Simulation summary

With DFT-HSE06, we obtain for Y4CuTe3 (space group R-3m, no. 166) (temperature: 300) (remark: without scattering by electrons; metallic, and in good metals electrons carry most of the heat; the lattice part leaves out scattering by electrons, so may be too high) a HSE06 BTE lattice thermal conductivity κL in the best-conducting direction at 300 K of 5.37 W/m-K, an orientation-averaged phonon thermal conductivity at 300 K excluding phonon-isotope scattering (BTE with the HSE06 hybrid functional) of 5.24 W/m-K, a HSE06 lattice thermal conductivity in the a direction at 300 K from the phonon BTE of 5.12 W/m-K, a lattice contribution to the thermal conductivity along b at 300 K (Boltzmann transport, HSE06 hybrid functional) of 5.12 W/m-K and a lattice part of the thermal conductivity parallel to c at 300 K (Boltzmann transport theory, HSE06 hybrid DFT) of 5.37 W/m-K.

With DD-r2SCANH with spin-orbit coupling, we obtain for SrCaMgAs2 (space group Cmc21) a bandgap difference (lowest direct − fundamental, DD-r2SCANH) of 0.30 eV.